Computed values

Q: What does r²SCAN give for Sc-site W in C-type scandium(III) oxide (on the 8a site with 6 O neighbours at a mean 2.12 Å) (remark: the spin is unsure)?
A: The μ_W in the PAW sphere at defect charge state q = -2 is 1.09 Bohr magnetons.